Computed values

Calculations on SrPdSn2 (Cmcm) with r2SCAN yield a principal EFG component Vzz at the Sr site of -3.40 ×10²¹ V/m², a Sr-site field-gradient asymmetry parameter of 0.84, an absolute value of eQV_zz/h at the strontium nucleus of 25.1 MHz, a Sr NQR frequency ν_NQR (highest line) of 3.93 MHz, a principal EFG component Vzz at the Pd site of -3.08 ×10²¹ V/m² and a Pd-site field-gradient asymmetry parameter of 0.42.
Calculations on Ca2PbI6 (R-3m) with r2SCAN+rVV10 yield a pressure derivative of the band gap of 5.4 meV/GPa, a theoretical dE_g/d ln V of -0.07 eV, a theoretical aV (lowest direct gap) of 0.84 eV and a bulk modulus B of 13.7 GPa.